When Ni4PtFe3 (I4/mmm, #139) is calculated with DFT-PBEsol, the a is 5.054 Å and the unit-cell parameter c is 7.171 Å.

When Ni2PtCo (I-4m2, #119) is calculated with DFT (r2SCAN), the a is 3.635 Å and the unit-cell parameter c is 7.241 Å.

When a thin (10-10)-oriented layer of Ba3Na3AsSb2 (about 7 Å thick (on the ordered crystal's own axes)) is calculated with DFT-PBEsol, the a is 4.932 Å, the cell length b is 8.317 Å, the mean nearest-neighbor separation is 3.203 Å and the thickness between the outermost atoms is 5.717 Å.

We ran DFT (r2SCAN) on the Zn_Co defect in CoAgRb2Cl6 (Fm-3m, #225) (1 in 4) and found that its a is 9.998 Å, its ⟨d⟩ from the doped site to its 6 NNs is 2.460 Å and its relative change in mean atomic volume is 3.049 %.

When the Ga_Ge defect in PtSrBaGe (R3m, #160) (1 in 7) is calculated with DFT (r2SCAN) (remark: doubtful: the k-mesh, or the interpolation on it, may be too coarse), the a is 4.446 Å, the unit-cell parameter c is 25.55 Å, the ⟨d⟩ from the doped site to its 3 NNs is 2.540 Å and the relative change in mean atomic volume is -0.540 %.

We ran DFT (r2SCAN) on PdCoY4 (C2/c, #15) and found that its a is 8.801 Å, its cell length b is 13.29 Å, its unit-cell parameter c is 6.202 Å, its ρ is 5.737 g/cc, its mean nearest-neighbor separation is 2.818 Å and its conventional unit cell angle β is 123.8 °.

When the Mn_Fe defect in AlFeLa2O6 (C2/m, #12) (1 in 4) is calculated with hybrid DFT (HSE06) (remark: not the ground state), the a is 9.385 Å, the cell length b is 5.451 Å, the unit-cell parameter c is 5.502 Å, the ⟨d⟩ from the doped site to its 6 NNs is 1.994 Å and the relative change in mean atomic volume is -0.085 %.

When the Ni_Zn defect (next to 4 Al, 4 Hf and 4 Zn) in Al3Zn3Hf2 (Pmmm, #47) (1 in 12) is calculated with DFT (r2SCAN), the a is 4.016 Å, the cell length b is 4.023 Å, the unit-cell parameter c is 7.982 Å, the ⟨d⟩ from the doped site to its 12 NNs is 2.781 Å and the relative change in mean atomic volume is -0.681 %.